Simulation summary

Calculations on chd adsorbed on Ir(111) precovered with 2.5 Me-amd per nm² (1.61 nm² cell, Me-amd: N,N'-dimethylacetamidinate, chd: 1,3-cyclohexadiene) with r²SCAN+rVV10//rev-vdW-DF2 (remark: the same calculation in rev-vdW-DF2 missed its lab check on clean surfaces; the clean surface's cell may differ in width) yield a change in adsorption energy relative to the clean surface (positive = weaker binding) of 0.87 eV. Calculations on Nb substituting for Hf in a stack of amorphous HfO₂ sandwiched between TiN(001) electrodes, with 5.2 nm⁻² of excess O (2.6 Å from the electrode's outer plane at interface 1, at a site bonded to 1 N + 7 O, 8.6×10¹³ per cm²) with GGA-PBEsol (remark: one site in one model; not checked against measurements) yield a formation energy at the electrode's Fermi level (against bcc Nb and hcp Hf) of 2.34 eV. With optB88-vdW//rev-vdW-DF2, we obtain for the reaction Mo(PhMe)2* + O* → Mo(PhMe)* + cyclo[C(CH3)(O)CHCHCHCHCH]* on Mo(110) precovered with 9.1 O per nm² (1.75 nm² cell) (remark: the same calculation in rev-vdW-DF2 missed its lab check on clean surfaces' barriers; includes a transfer of charge that depends on the cell, and is probably overstated; the path may rise further; only an estimate, as no saddle converged) an activation energy relative to the separately adsorbed reactants of 2.42 eV. With r²SCAN, we obtain for vacancy-mediated Os diffusion in tantalum nitride (No. 187) (on N's site, paired with a vacancy of N) a Bader charge of Os in the lowest-energy configuration of -1.64 e, a local magnetic moment on Os in the most stable configuration of 0 μ_B, a defect relaxation volume in the ground state of 17.4 Å3, a d_min(Os-N) in the lowest-energy configuration of 2.24 Å and a d_min(Os-Ta) in the lowest-energy configuration of 2.29 Å. With optB86b-vdW on r²SCAN geometries, we obtain for Ca in solid solution in rhodium silicide (No. 62) (rich limits set by the pure elements or spontaneous vacancies, ignoring other compounds) (remark: the same calculation in r2SCAN missed its lab check; this route is in doubt) a Rh-rich equilibrium activation enthalpy of diffusion via V_Si, with its most stable site as the zero of energy of 2.22 eV and an equilibrium E_a for Si-vacancy-assisted diffusion from the ground-state site, Si-rich of 4.66 eV. With PBE0-D3(BJ)//ωB97X-D3(BJ), we obtain for gaseous Ta(CH2SiMe3)Cl4 (name: tetrachloro(trimethylsilylmethyl)tantalum) (remark: not checked against measurements; the ion is at best metastable) an adiabatic ionization energy of 8.93 eV. With RPBE on r²SCAN geometries, we obtain for Hf incorporated on the Si sublattice in palladium silicide (No. 189) (the lowest of the inequivalent sites) (remark: not checked against measurements) a dissolution energy of Hf with elemental bulk Hf and Si as reference states of 0.27 eV. With PBE0-D3(BJ)//ωB97X-D3(BJ), we obtain for the gas-phase dissociative electron attachment e⁻ + IrCp(CO)(NCMe) → Ir(CO)(NCMe) + Cp⁻ (NCMe: acetonitrile) (remark: not checked against measurements) a minimum energy thermochemically required for the reaction at 0 K of 1.55 eV. Calculations on gaseous MgMe (name: methylmagnesium) with G0W0@ωB97X-D3(BJ)//ωB97X-D3(BJ) (remark: not checked against measurements) yield a BE of occupied level 1 (levels counted from the highest, degeneracies grouped) of 6.8 eV, a BE of occupied level 2 (levels counted from the highest, degeneracies grouped) of 9.2 eV, a BE of occupied level 3 (levels counted from the highest, degeneracies grouped) of 10.0 eV, a BE of occupied level 4 (levels counted from the highest, degeneracies grouped) of 13.2 eV and a BE of occupied level 5 (levels counted from the highest, degeneracies grouped) of 21.0 eV. With r²SCAN+rVV10 on rev-vdW-DF2 geometries, we obtain for an ordered monolayer of the carboxylic acid C9H18O2 (R-COOH → RCOO* + H*, R = octyl, H* on a surface anion) on clean rutile TiO₂(110) slab (remark: this kind of calculation missed its lab check; sensitive to the slab's thickness; at one density or more, not every molecule is bonded to the surface; at one density or more, protons moved, so the layer isn't quite the equation's product) an energetically most favorable coverage on a per-molecule basis (out of 2.61, 3.49 and 5.23) of 2.61 molecules/nm². Calculations on NaTaO₃ crystallized in a perovskite lattice ((111) film at +2% biaxial strain, space group P21/c, pseudocubic axes a ≤ b ≤ c, single domain at 0 K and fixed strain) with LDA (remark: the same calculation in r2SCAN+rVV10 missed its lab check; the soft mode is very sensitive to the pseudopotentials) yield an avg. static dielectric constant κ of 185, a static k value in the film thickness direction of 144, an a-axis static dielectric constant of 160, a static permittivity ε_b of 160 and a static dielectric tensor component ε_cc of 234. With r²SCAN on r²SCAN+rVV10 geometries, we obtain for an N atom (in C2H6N; bonded to 2 C, and to 2 Zn of the surface) of the adsorbed product of the step SiH(NMe2)3 → SiH(NMe2)2* + NMe2* on bare wurtzite ZnO(101̄0) surface (coverage 0.75 per nm²) (remark: the product may have lower forms) a ground-state Bader charge of N of -1.21 e, a Bader charge of N with the core hole (hole charge included) of -1.18 e and a core-hole-induced increase in the adsorbate's Bader electron count (overestimates CT) of 0.37. With HSE06 on r²SCAN geometries, we obtain for an O atom (bonded to 2 In and 1 Ga; 2.74 Å from the defect) at interstitial H (charge +1; as a hydroxyl; nearest metals Zn at 2.4 Å, Ga at 2.5 Å, Zn at 2.5 Å, In at 2.9 Å and In at 3.1 Å) in amorphous InGaZnO_x (In/Ga/Zn molar ratio 3/2/1) (remark: such values missed their lab check; a learned potential made the glass) a ¹⁷O quadrupolar coupling constant C_Q of 4.58 MHz. Calculations on a Ga atom (bonded to 5 O; 3.90 Å from the defect) at interstitial H (charge -1; as H on metal; nearest metals Ga at 1.6 Å, Ga at 1.6 Å, Ga at 2.5 Å, Ga at 3.1 Å and Ga at 3.3 Å) in amorphous InGaZnO_x (In/Ga/Zn molar ratio 1/4/1) with HSE06 on r²SCAN geometries (remark: such values missed their lab check; a learned potential made the glass; usually not the lowest form at this charge; includes a lasting rearrangement of the glass) yield a ⁷¹Ga quadrupole coupling C_Q (eQV_zz/h) of 6.1 MHz. Calculations on the reaction Al(CH3)3* → Al(CH3)2* + CH3* on Al/Ni-terminated NiAl(110) precovered with 2.4 dmap per nm² (1.64 nm² cell, dmap: 1-dimethylamino-2-propoxide) with harmonic transition-state theory on r²SCAN+rVV10//rev-vdW-DF2 (remark: the same calculation in rev-vdW-DF2 missed its lab check on clean surfaces' barriers; the layer rearranges into a higher form than its reference, and a lower one may exist; the layer rearranges into a lower form than its reference; the layer has a lower arrangement that the search missed; the saddle has no imaginary mode on a rigid slab) yield a common logarithm of the rate constant of the back reaction in s⁻¹ per site, at 300 °C and unit coverages of 6.2. Calculations on the reaction O-H* + BCl3 → O-BCl2* + HCl (first ligand exchange) on hydroxylated monoclinic HfO2(001), with 7.6 bridging OH per nm² (1.06 nm² cell) with r²SCAN+rVV10 (remark: not checked against measurements) yield an E_ads before reaction (negative = bound) of -2.04 eV, a reaction energy after byproduct desorption, relative to the separated reactants of -1.62 eV, a reaction energy from isolated reactants to adsorbed products (before desorption) of -2.17 eV and a desorption energy of the gaseous byproduct of 0.55 eV. Calculations on the reaction SiH4 → SiH3* + H* (dissociative adsorption) on bare α-Al2O3(0001) (1.37 nm² cell) with HSE06-D3(BJ)//r²SCAN+rVV10 (remark: not checked against measurements; other bonds change too) yield an E(product) − E(separated reactants) of -2.23 eV. With LAK on r²SCAN geometries, we obtain for an In atom (bonded to 6 O at 2.07 to 2.27 Å) in In₂O₃ (amorphous) (defect-free, quenched sample 7) (remark: such values missed their lab check, which had only other elements; a learned potential made the glass) a nuclear quadrupole interaction constant C_Q(¹¹⁵In) of 92 MHz. Calculations on a H–C defect pair (Hᵢ–C_Ge) in germanium (at the measured lattice, charge 0, spin 1/2, about C3v symmetry, nucleus: Ge with 4 Ge at 2.43 to 2.45 Å, 3.78 Å from the atom with the most spin, mean of 3 alike) with DD-PBE0 on HSE06 geometries (remark: the isotropic part lacks core polarization) yield an a_iso(⁷³Ge) of -15.7 MHz and an anisotropic ⁷³Ge hyperfine coupling constant b (A∥ = a + 2b) of -1.63 MHz. Calculations on a Ga atom (with a share of the trapped electrons; neighbours O at 1.83, 1.87 and 1.97 Å; nearest metal Ga at 2.52 Å; 1.8 Å from the defect) at an O vacancy (charge 0; the missing O was bonded to 3 Ga; nearest metals Ga at 1.4 Å, Ga at 1.8 Å, Ga at 2.2 Å, Ga at 2.8 Å and Ga at 3.0 Å) in Ga₂O₃ (amorphous) with LAK on r²SCAN geometries (remark: such values missed their lab check; a learned potential made the glass; the sign means little, as η is near 1) yield a ⁷¹Ga quadrupole coupling C_Q (eQV_zz/h) of -23.3 MHz and a η (EFG) of 0.86. With HSE, we obtain for substitutional Zn in silicon a shortest Zn–Si bond length, q = -1 of 2.33 Å, a displacement of Zn from the lattice site in charge state -1 of 0.04 Å, a shortest Zn–Si bond length, q = -2 of 2.33 Å and a displacement of Zn from the lattice site in charge state -2 of 0.03 Å. Calculations on Co incorporated on the Ga sublattice in gallium phosphide (net spin 2 μB at charge 0 and 3 μB at charge -1) with r²SCAN (remark: depends on the cell's size; this method missed its lab check) yield a (0/−) level relative to the valence band maximum of 0.20 eV and a (0/−) level's depth below the conduction band minimum of 1.64 eV. Experiment gives GaP (F-43m) a defect level above the valence band of 0.41 eV (for Co, acceptor, Ga site) and a defect level below the conduction band of 0.33 eV (for Co, acceptor, one of two levels). With rev-vdW-DF2, we obtain for Al(C2H5)(EtCp) adsorbed on Al/Ru-terminated RuAl(110) (remark: an adsorbate's ring lies on the surface, and has nearly left its metal; some starts fell apart, so it may be short-lived) a net Bader charge of the adsorbate of 0.07 e, a ΔΦ upon adsorption (1 adsorbate per 1.77 nm²) of -0.50 eV and a top harmonic vibrational frequency of the adsorbed species of 3073 1/cm. Calculations on an N atom (in C6H18N3Ti; bonded to 2 C and Ti; one of 2 alike) of the adsorbed product of the step Ti(NMe2)4 → Ti(NMe2)3* + NMe2* on adsorbate-free Cu(100) (coverage 0.99 per nm²) with RPBE ΔSCF on r²SCAN+rVV10 geometries (remark: its lab check passed, but had no case like this; the product may have lower forms) yield a BE(N 1s) relative to the Fermi edge with single-line experimental calibration of 398.13 eV.